Computed values

Within HSE06 on r²SCAN geometries, a Zn atom (bonded to 4 O at 1.93 to 2.15 Å) in amorphous 1:3:2 indium-gallium-zinc oxide (pristine, quenched model 6) (remark: such values missed their lab check; a learned potential made the glass) is found to have a ⁶⁷Zn NQCC (C_Q) of -29.0 MHz.